First-principles data

formula	symmetry	method	volume [Å³ per atom]
LiAlS2 (lithium aluminum sulfide)	R-3m	DFT-PBEsol	19.2
TiGeTe4	P2_12_12	HSE12+SOC	28.7